a shorted capacitor of polar (Pca21) HfO2 (001) between Mo(110) electrodes (10 cation planes thick, bcc Mo strained to fit the film, abrupt single-domain model, polarization counted from cubic fluorite) was studied in r2SCAN+rVV10 (remark: not checked against measurements), where its out-of-plane electric field in the film (negative if it opposes the polarization) equals 2.0 MV/cm.
a wurtzite Al₀.₆₇Sc₀.₃₃N(0001) capacitor with short-circuited Mo(110) electrodes (8 cation planes thick, ordered alloy with zigzag chains of the rarer cation, bcc Mo strained to fit the film, abrupt single-domain model, with Nb in place of the metal of the electrode's first plane at its top interface, polarized toward the top interface) was studied in RPBE on r2SCAN+rVV10 geometries (remark: not checked against measurements), where its out-of-plane electric field in the film (negative if it opposes the polarization) equals 1.7 MV/cm.
an MFM capacitor at V = 0 (film: Pca21 HfO₂ (111), both electrodes: Ru (0001)) (6 cation planes thick, hcp Ru strained to fit the film, abrupt single-domain model, polarization counted from cubic fluorite, with 1/2 F added for each outermost cation at its top interface, polarized toward the top interface) was studied in TASK on r2SCAN+rVV10 geometries (remark: not checked against measurements), where its out-of-plane electric field in the film (negative if it opposes the polarization) equals 0.6 MV/cm.
a shorted capacitor of tetragonal (P4mm) PbZr0.5Ti0.5O3 (001) between Ni(001) electrodes (17 cation planes thick, ending in PbO, ordered alloy, fcc Ni strained to fit the film, single domain) was studied in RPBE on r2SCAN+rVV10 geometries (remark: not checked against measurements; an interface reacted), where its out-of-plane electric field in the film (negative if it opposes the polarization) equals -0.5 MV/cm.
a wurtzite Zn₀.₆₇Mg₀.₃₃O(0001) capacitor with short-circuited Au(111) electrodes (8 cation planes thick, ordered alloy with zigzag chains of the rarer cation, fcc Au strained to fit the film, abrupt single-domain model) was studied in PBEsol on r2SCAN+rVV10 geometries (remark: not checked against measurements; an electrode reconstructed; a band edge may be pinned at the Fermi level), where its out-of-plane electric field in the film (negative if it opposes the polarization) equals -2.7 MV/cm.
Within r2SCAN+rVV10, a short-circuited Ir(111)/Hf₀.₅Zr₀.₅O₂(111)/Ir(111) capacitor with the film in the ferroelectric Pca2_1 phase (6 cation planes thick, ordered alloy, fcc Ir strained to fit the film, abrupt single-domain model, polarization counted from cubic fluorite, with 1/2 O removed for each outermost cation at its top interface, polarized away from the top interface) (remark: not checked against measurements) is found to have an out-of-plane electric field in the film (negative if it opposes the polarization) of 1.9 MV/cm.